Calculated properties

## Zn and Ge co-doped wurtzite GaN (16.7% and 16.7% of cation sites, respectively), zero external stress, random alloy modelled by one Ga32Zn8Ge8N48 SQS
PBEsol results
remark: not checked against measurements
thickness-mode electromechanical coupling coefficient kt²: 1.2 %

## aqueous oxidation of the Si-As bond of SiH2(OH)-AsH2 (a cluster model of arsenic-doped silicon) by peracetic acid, 3 additional explicit water molecules, 1 M etchant, stepwise oxidation
ωB97M-V/SMD//B3LYP-D4 results
remark: this method missed its lab check
Gibbs energy ΔG of the post-reactive complex relative to the reactants at infinite separation (25 °C): -377.2 kJ/mol

## gas-phase reaction Sr(iPrCp)2 → Sr(iPrCp) + iPrCp
a collision-limit estimate on PBE0-D3(BJ) results
remark: not checked against measurements
maximum possible log10 k∞ at 200 °C, k∞ in s⁻¹: -18.9
maximum possible log10 k∞ at 300 °C, k∞ in s⁻¹: -11.9
maximum possible log10 k∞ at 400 °C, k∞ in s⁻¹: -7.0

## c-silicon, nearest-neighbor H_i–Zn_Si pair, charge 0, spin 1/2, about C1 symmetry, nucleus: Si with 4 Si at 2.36 to 2.37 Å, 7.77 Å from the atom with the most spin
r²SCAN on HSE06 geometries results
remark: probably depends on the cell's size; the isotropic part lacks core polarization
Fermi-contact hyperfine coupling a for silicon-29: -9.76 MHz
²⁹Si dipolar hyperfine coupling T (A∥ = a_iso + 2T): -3.47 MHz

## Al(CH2CHCH2)(C2H5)2* dissociation into Al(CH2CHCH2)(C2H5)* and C2H5* on the Al/Ir-terminated IrAl(110) surface
harmonic transition-state theory on rev-vdW-DF2 results
remark: this method missed its lab check on barriers
decadic logarithm of the forward rate coefficient in s⁻¹ at 200 °C: 11.9
decadic logarithm of the forward rate coefficient in s⁻¹ at 300 °C: 12.1
decadic logarithm of the forward rate coefficient in s⁻¹ at 400 °C: 12.2
log10 of the reverse reaction rate per site in s⁻¹ at unit coverages and 300 °C: 8.3
base-10 logarithm of the reactive sticking coefficient at 300 °C: 0.0

## the reaction NHNH* → 2 NH* on Rh(211)
rev-vdW-DF2 results
remark: not checked against measurements
reaction energy E_rxn, non-interacting separate adsorbates: -1.07 eV

## Zr-for-Ti substitution in amorphous Ti42C17N41, arithmetic mean over sites
PBEsol on r²SCAN geometries results
remark: not checked against measurements; a learned potential made the glass; some hops differ from the host atom's; sites were chosen for an easy hop of the host's atom
Eb(solute–V_Ti), neighbouring pair, positive for attraction: 0.22 eV
difference in vacancy-mediated diffusion activation energy from Ti self-diffusion, taken as barrier difference less vacancy binding energy: -0.59 eV

## adlayer of IrCp on Si-terminated IrSi(011) (axes b < a < c), 1.57 nm² surface supercell
optB88-vdW//rev-vdW-DF2 results
remark: not checked against measurements
average formation energy per adsorbate at a coverage of 4.4 nm⁻², relative to bulk Ir and gas-phase CH4 and H2: 5.61 eV

## C–Na pair (neutral atoms, isolated), pair energy minus the sum of the isolated-atom energies, lowest state found
scalar-relativistic PBE0 results
remark: not checked against measurements
pair interaction energy at an interatomic distance of 0.3 Å: 739.2 eV
pair interaction energy at an interatomic distance of 0.35 Å: 523.9 eV
pair interaction energy at an interatomic distance of 0.4 Å: 375.1 eV
pair interaction energy at an interatomic distance of 0.45 Å: 271.6 eV
pair interaction energy at an interatomic distance of 0.5 Å: 199.1 eV
pair interaction energy at an interatomic distance of 0.6 Å: 111.2 eV

## aqueous [Sb(C3H2O4)(OH)2(H2O)]⁻, seesaw, singlet, ligand bound by 1 carboxyl O; ligand, in any protonation state: malonate
B3LYP-D4/C-PCM with no outer waters results
highest ν_harm: 3806 cm⁻¹

## a-InGaZnO (In:Ga:Zn = 2:1:1) with one O atom replaced by N, parent site O, CN = 4: Zn (1.98 Å), In (2.07, 2.15, 2.28 Å)
HSE06 (relaxed in HSE06) results
remark: a learned potential made the glass; not checked against measurements, and a related check on crystals missed; one site in one model
effective two-electron correlation energy (U_eff): -0.93 eV

## oxygen vacancy in amorphous In–Ga–Zn–O (In:Ga:Zn = 4:2:3), S1 (168-atom structural model)
HISS results
remark: a learned potential made the glass; not checked against measurements
long-range diffusion barrier relative to the most stable site, q = +2: 2.00 eV

## gaseous V(OH), name: hydroxovanadium
ωB97M-V//ωB97X-D3(BJ) results
V 4s contribution to the orbital from which the electron is removed in vertical ionisation: 71 %
V 3d contribution to the orbital from which the electron is removed in vertical ionisation: 22 %
fraction of the vertically ionized orbital outside the occupied free-atom shells: 6 %
RMS radius of the vertically ionized orbital: 1.8 Å

## IGZO (space group P2/m), point defect O_i, Ga and Zn ordered in rows, charge +1, spin 1/2, about Cs symmetry, nucleus: In with 6 O at 2.12 to 2.31 Å, 2.31 Å from the atom with the most spin
HSE06 results
remark: the state is in doubt; the isotropic part lacks core polarization
Fermi contact hyperfine parameter a of ¹¹⁵In: -17.1 MHz
¹¹⁵In anisotropic HF coupling A_aniso (A∥ = A_iso + 2A_aniso): -0.63 MHz

## a bilayer of MoSSe (S-Mo-Se from the bottom) on MoSSe (Se-Mo-S from the bottom) in AbA BaB stacking, sites lettered from the bottom, anions in capitals
LDA results
remark: not checked against measurements
calculated energy band gap: 0.85 eV

## bond-switching model of amorphous SiO2 at normal density, one Ar atom, static geometry at the minimum-energy site of one simulation cell, centre 3.12 Å from the closest atom of the guest-free glass, closest contact Ar···O = 3.16 Å
r²SCAN+rVV10 results
remark: the glass is a bond-switching model
highest harmonic vibrational wavenumber of the guest in the rigid glass: 100 cm⁻¹
2nd highest harmonic frequency of the guest (host atoms fixed): 80 cm⁻¹
3rd highest harmonic frequency of the guest (host atoms fixed): 40 cm⁻¹

## *CH3C(CH2)NC(CH3)NC(CH2)CH2 + *O → *CH3C(CH)NC(CH3)NC(CH2)CH2 + *OH on Cu(111)
optB88-vdW//rev-vdW-DF2 results
remark: not checked against measurements
reaction energy E_rxn, non-interacting separate adsorbates: -0.10 eV

## In replacing one Sn atom in isolated 1L puckered SnSe
HSE06 results
remark: a lower bound, as the guest's own compounds aren't counted; not checked against measurements
neutral-state formation energy at Sn-rich chemical potentials, with solid indium as the In source: 0.35 eV
neutral-state formation energy at Se-rich chemical potentials, with solid indium as the In source: -0.44 eV

## O in an interstitial site at the commensurate IrAl(110)/TaN(0001) interface, TaN in the WC-type structure with Ta termination, one impurity atom per 1.14 nm², near-coincidence match of 9:16 surface cells, in-plane rotation 5.9°, misfit accommodated by straining TaN -0.4% and -4.2%
RPBE results
remark: not checked against measurements; an idealized interface, with no sites tried inside the TaN
lowest segregation energy relative to an interstitial site in bulk IrAl (negative = favored): -3.19 eV

## Si–O bond scission in Si(CH3)(OH)2-OSi(OH)3, a molecular model of low-k organosilicate glass, via acidic hydrolysis with H3O⁺ in water, associative attack at 1 molar etchant, with 3 more water molecules included explicitly
LC-ωPBE-D3(BJ)/SMD//B3LYP-D4 results
remark: this method missed its lab check; probably too high, as the hydronium must stay beside the bond
reactant-complex free energy at 25 °C, referenced to the free reactants: 28.6 kJ/mol
first transition-state free energy with respect to infinitely separated reactants (silicon–oxygen bond formation and hydrogen transfer, 25 °C): 90.4 kJ/mol
ΔG(INT) vs. separated reactants (adduct, 25 °C): 90.2 kJ/mol
G_rel of transition state 2 (H transfer and Si–O bond rupture, 25 °C, zero at the isolated reactants): 102.7 kJ/mol
Gibbs energy ΔG of the post-reactive complex relative to the reactants at infinite separation (25 °C): 52.3 kJ/mol

## monoclinic ZrO2 (space group P21/c), Ga migration by the interstitial mechanism, path: the lowest for long-range travel along one line, charge +1
HSE06 results
remark: a rival form or path lies close; not checked against measurements
lowest eigenvalue of the saddle-point elastic dipole tensor relative to the orientation-averaged ground state (positive for lattice expansion): -0.3 eV
ΔP2 (ΔP1 ≤ ΔP2 ≤ ΔP3), principal values of the saddle-point elastic dipole minus the orientation-averaged ground-state dipole, positive = expansive: 14.0 eV
max. principal value of the migration dipole tensor, transition state minus orientational average of the ground state (> 0 for expansion): 19.1 eV

## an isolated pair of neutral B and V atoms, lowest electronic state found, relative to the separate atoms
scalar-relativistic MP2 results
remark: not checked against measurements
pair interaction energy at an interatomic distance of 0.8 Å: 53.29 eV
pair interaction energy at an interatomic distance of 1 Å: 16.82 eV
pair interaction energy at an interatomic distance of 1.1 Å: 9.047 eV
pair interaction energy at an interatomic distance of 1.2 Å: 4.405 eV
pair interaction energy at an interatomic distance of 1.3 Å: 1.307 eV
pair interaction energy at an interatomic distance of 1.4 Å: -0.586 eV

## Si0.5Ge0.5(100)-(2×1) with one H per dimer atom, at an adsorbed HF amount of 2.4 nm⁻², surface unit cell of 1.23 nm²
r²SCAN+rVV10 results
remark: a rebuilt layer, which a real surface needn't reach; from a provisional projection; one random arrangement of the alloy
average H–Ge ICOHP of added H bonded to 1 Ge: -5.95 eV
mean H-Ge bond order (ICOBI) for added H bonded to 1 Ge: 0.94

## NH2/H-terminated AlN(10-10) (one NH2 on each top-layer Al, one H on each top-layer N), C atom (in C4H10Al; bonded to 2 H, C and Al; one of 2 alike) of the adsorbed product of the step N-H* + AlEt3 → N-AlEt2* + C2H6, coverage 1.08 × 10¹⁴ cm⁻²
r²SCAN ΔSCF on r²SCAN+rVV10 geometries results
remark: its lab check passed, but had no case like this; the product may have lower forms
C 1s XPS binding energy referred to the vacuum level of the surface before adsorption and calibrated to a single measured peak: 287.74 eV

## interstitially incorporated W in amorphous Ta4N, relaxation started from the biggest holes in the network, averaged over sites
r2SCAN results
remark: this method missed its lab check; a learned potential made the glass; single hops understate the barrier to diffusion
lowest hopping barrier (single jump): 2.30 eV
E_sol at the saddle point of the easiest hop, referenced to bulk W: 3.05 eV

## amorphous In-Ga-Zn-O (In:Ga:Zn = 4:1:1), O atom (bonded to 3 In and 1 Zn; 3.57 Å from the defect) at interstitial H (charge +1; as a hydroxyl; nearest metals In at 2.7 Å, Ga at 2.7 Å, In at 2.7 Å, In at 2.8 Å and In at 2.9 Å)
r2SCAN results
remark: not checked against measurements; a learned potential made the glass; without the cell's charged background, about 0.2 eV higher per unit of positive charge; with the core hole its sign may differ
initial-state ΔBE(O 1s) vs. the O mean in the defect-free film: 0.15 eV
O 1s BE shift (initial state only, same atom, defective minus pristine): 0.13 eV

## gas-phase dissociative ionization e⁻ + c-C4F6 → C4F5⁺ (SMILES F[C]1C(F)=C(F)C1(F)F) + F + 2 e⁻, parent molecule: hexafluorocyclobutene
B2GP-PLYP-D3(BJ)//ωB97X-D3(BJ) results
remark: this method's mean absolute error is over its lab check's limit
thermochemical threshold at 0 K: 12.94 eV

## amorphous GaZnO_x (Ga/Zn = 5/1), Ga atom (with a share of the trapped electrons; neighbours O at 1.86, 1.90 and 1.97 Å; nearest metal Zn at 2.46 Å; 3.35 Å from the defect) at interstitial H (charge -1; as a hydroxyl; nearest metals Ga at 2.3 Å, Zn at 2.8 Å, Ga at 3.0 Å, Ga at 3.1 Å and Ga at 3.1 Å)
HSE06 on r²SCAN geometries results
remark: such values missed their lab check; a learned potential made the glass; metals trap two of the electrons, and in HSE06 such forms are almost never as stable as charge +1
⁷¹Ga QCC (C_Q): -28.4 MHz
asymmetry ηQ of the quadrupole coupling tensor: 0.75

## bare InAs(111)B-(2×2), reaction H2S(g) → SH* + H* (dissociative adsorption) at two atoms of one trimer (bare As and bare As), surface cell area 1.92 nm²
r²SCAN+rVV10 results
remark: this method missed its lab check on barriers
energy barrier measured from the adsorbed state: 1.60 eV
ΔE‡ measured from the infinitely separated reactants: 1.36 eV
overall energy barrier (largest rise from any state to a later one): 1.60 eV

## native oxide of molybdenum, modeled as amorphous MoO3 with 4.1 OH per nm², reaction MoCl5 → MoCl4* + Cl* at a full inhibitor layer of butanethiol (bound by BuSH + OH* → C4H9S* + H2O; 4.1 per nm²), surface cell area 1.46 nm², p = 10 Pa
transition-state theory on r²SCAN+rVV10 results
remark: not checked against measurements; a product has no bond to the surface, and might desorb; a surface atom is drawn up, over an unknown barrier; includes a rearrangement of the surface; may be too low, as electrons probably enter the slab's coarsely sampled conduction band; no saddle was found; one patch of a glass that a learned potential made; other bonds change too; the product can fall back, so it assumes a further step that takes 1 s; the products lie above the transition state; with estimated vibrations
base-10 logarithm of the per-site net rate in s⁻¹ at 250 °C, assuming no competing reactions: -8.9
base-10 logarithm of the per-site net rate in s⁻¹ at 400 °C, assuming no competing reactions: -9.9
base-10 logarithm of the per-site net rate in s⁻¹ at 550 °C, assuming no competing reactions: -10.6

## the gas-phase ion-pair formation e⁻ + HfFCl3 → HfCl3⁺ + F⁻ + e⁻
PBE0-D3(BJ)//ωB97X-D3(BJ) results
remark: not checked against measurements
thermochemical threshold at 0 K: 11.24 eV

## amorphous TiO2 film surface with an areal OH density of 4.1/nm², reaction O-H* + HfCl4 → O-HfCl3* + HCl at a full inhibitor layer of butylphosphonic acid (bound by BuPO3H2 + OH* → PC4H10O3* + H2O; 3.4 per nm²), less one molecule per cell,, 1.46 nm² surface unit cell
HSE06-D3(BJ)//r²SCAN+rVV10 results
remark: not checked against measurements; from a constrained structure, not a true saddle; one patch of a glass that a learned potential made; the products lie above the transition state; the reference layer relaxed to a lower form
transition-state level, with the zero of energy at the separated reactants: 0.42 eV
TS energy on the inhibited surface relative to that on the uninhibited surface, each at its best site: 2.10 eV